Crystal; Space group; System; Theory; S (n-type, 10²¹ cm⁻³, 600 K, constant τ) [uV/K]; m*_cond (n-type, n = 10²¹ cm⁻³, T = 600 K) [m0]; n-type Fermi surface complexity factor N_v*K* (10²¹ cm⁻³, 600 K); Maximum n-type power factor at 600 K (τ = 10 fs) [μW/(cm K²)]; n-type PF_max (best axis, 600 K, τ = 10 fs) [μW/(cm K²)]; Peak σS² along the most favorable axis relative to σS² along the least favorable axis at equal n-type doping (600 K)
Cs₄AuCl₃; Im-3m; temperature: 600, bands: hse06, doping: 21; Boltzmann transport at a constant relaxation time (r2SCAN's bands fitted to HSE06's, with spin-orbit coupling); -104; 0.73; 4.2; 52.7; 52.7; 1.0
ruthenium(IV) sulfide; Pnnm; temperature: 600, bands: hse06, doping: 21; Boltzmann transport at a constant relaxation time (r2SCAN's bands fitted to HSE06's, with spin-orbit coupling); -45; 0.77; 1.0; 10.5; 14.1; 3.6